Calculated properties

amorphous oxide of In and Ga in the atomic ratio 2:1, O atom (bonded to 1 In and 2 Ga; 1.99 Å from the defect) at interstitial H (charge +1; as a hydroxyl; nearest metals In at 2.6 Å, In at 2.8 Å, In at 2.8 Å, Ga at 3.3 Å and In at 3.6 Å)
functional: HSE06 on r²SCAN geometries
remark: such values missed their lab check; a learned potential made the glass
quadrupole coupling C_Q of ¹⁷O: 2.93 MHz

Si(110)/SiO2/HfO2 stack, Hf atom (bonded to 5 O at 1.97 to 2.16 Å; 2.1 Å from the defect's centre; 3.2 Å into the amorphous HfO2 from the SiO2/HfO2 interface nearest the channel's upper face) at an O vacancy (charge 0; 2.9 Å into the amorphous HfO2 from the SiO2/HfO2 interface nearest the channel's upper face) in a stack
functional: r²SCAN ΔSCF on HSE06 geometries
remark: atoms' shifts narrowly missed their lab check; one small model of the interface; a final state kept from drawing electrons into an empty level; the frozen core made Hf's shifts 21% too large in test molecules
core-level Hf 4f binding-energy shift (relative to the mean line inside the amorphous HfO2 without the defect): -0.57 eV

reaction of the OH⁻ anion with In(OH)2(H2O)–PH2 (model compound for InP) that cleaves the In–P linkage in water, hydrolytic pathway, 1 M etchant, 2 added explicit waters
functional: r²SCAN-D4/SMD//B3LYP-D4
remark: this method missed its lab check; includes the metal's uptake of water; the metal may hold too few waters
Gibbs energy of the reactant complex relative to the separated reactants (25 °C): -48.8 kJ/mol
Gibbs energy of the first transition state relative to the separated reactants (In-P breaks, 25 °C): 51.7 kJ/mol
Gibbs energy of the intermediate relative to the separated reactants (with the bond broken and no new group other than water on the metal, 25 °C): 40.8 kJ/mol
Gibbs energy of the second transition state relative to the separated reactants (H transfer, 25 °C): 39.2 kJ/mol
Gibbs energy of the product complex relative to the separated reactants (25 °C): -7.8 kJ/mol

gaseous SiF2(NH2)2, name: diaminodifluorosilane
functional: binary-encounter-Bethe (BEB) theory on G0W0 levels//ωB97X-D3(BJ)
remark: not checked against measurements
total electron-impact ionization cross section at 12 eV: 0.174 Å²
total electron-impact ionization cross section at 15 eV: 0.716 Å²
total electron-impact ionization cross section at 20 eV: 2.38 Å²
total electron-impact ionization cross section at 30 eV: 5.51 Å²
total electron-impact ionization cross section at 50 eV: 8.62 Å²
total electron-impact ionization cross section at 70 eV: 9.68 Å²

vapor-phase conversion of AlH(CH3)2 and SiH4 into AlH2(CH3) and SiH3CH3 by exchange of ligands
functional: r²SCAN-D4//ωB97X-D3(BJ)
remark: not checked against measurements
reaction enthalpy at 298 K: 5.1 kJ/mol

amorphous HfOF2, reaction HfH4* → Hf vacancy + HfH4(g) at a top Hf atom (originally bonded to 6 F), 1.39 nm² cell
functional: r²SCAN+rVV10
remark: not checked against measurements; one site of one small amorphous model
desorption energy of the etch product: 4.83 eV

a bilayer of MoSiGeN4 (N-Si-N-Mo-N-Ge-N from the bottom) on WSi2N4 sliding from AbBcBbA BaAcAaB to AbBcBbA CbBaBbC stacking, sites lettered from the bottom, anions in capitals, strained to a common lattice
functional: DFT-LDA
remark: not checked against measurements
lattice constant: 2.905 Å
change in the electrostatic potential step (vacuum above minus below): 0.4 mV
switchable 2D polarization (half the magnitude of the change in the vertical dipole per area): 0.002 pC/m
sliding barrier (out of AbBcBbA BaAcAaB stacking): 44.89 meV per unit cell
sliding barrier per area (out of AbBcBbA BaAcAaB stacking): 6.142 meV/Å²
sliding barrier (out of AbBcBbA CbBaBbC stacking): 0.19 meV per unit cell

hydroxyl-covered monoclinic ZrO2(-111) with a bridging OH density of 4.5 × 10¹⁴ cm⁻², N atom (bonded to 3 Si, and to Zr of the surface) of intact adsorbed trisilylamine, surface concentration Γ = 0.75 nm⁻²
functional: PBEsol ΔSCF on r²SCAN+rVV10 geometries
remark: not checked against measurements
core-level N 1s binding-energy shift (relative to N bonded to 3 Si in gaseous SiH3(NSi2H6)): -1.79 eV

aqueous complexation reaction [Ti(H3SiO4)(OH)5]²⁻ + H4SiO4 = [TiO(H3SiO4)2(OH)2]²⁻ + 2 H2O, ligand, in any protonation state: silicate
functional: ωB97M-V/SMD//B3LYP-D4 with 12 explicit outer waters
remark: not checked against measurements, and ωB97M-V/SMD's mean absolute error on binding constants is 2.5 log units
log10 of the equilibrium constant at 25 °C: 1.1
standard Gibbs energy of reaction at 25 °C: -6.5 kJ/mol

zinc-blende InP, P–Si complex (P(In)–Si(In)), charge +2, spin 1/2, about Cs symmetry, nucleus: P with 1 Si at 2.28 Å and 2 In at 2.62 Å, with the most spin
functional: PBEsol on HSE06 geometries
net spin on the atom (in its Voronoi cell): 0.302 electrons

the reaction Ir(MeCp)(cod)* → Ir(cyclo[CCH2CH2CHCHCH2CH2CH])(MeCp)* + H* on Ir(111) precovered with 5.0 O per nm², 1.61 nm² cell, cod: 1,5-cyclooctadiene
functional: harmonic transition-state theory on r²SCAN+rVV10//rev-vdW-DF2
remark: the same calculation in rev-vdW-DF2 missed its lab check on clean surfaces' barriers
log10 of the forward rate constant in s⁻¹ (200 °C): 6.3
log10 of the forward rate constant in s⁻¹ (300 °C): 7.5
log10 of the forward rate constant in s⁻¹ (400 °C): 8.4

amorphous In-Ga-Zn oxide (In:Ga:Zn = 1:3:6), Zn atom (bonded to 5 O at 1.98 to 2.35 Å), defect-free, quenched sample 5
functional: LAK on r²SCAN geometries
remark: such values missed their lab check; a learned potential made the glass
quadrupole coupling C_Q of ⁶⁷Zn: 33.1 MHz